Calculated properties

compound & symmetry & theory & remark & energy of mixing from In3Ga and Mg3Ga in the I4/mmm structure [meV/atom] \\
\hline
MgIn$_{2}$Ga & F222, No. 22 & DFT (PBEsol) & doubtful: the cell and its end members may not have kept one structure & -49.20 \\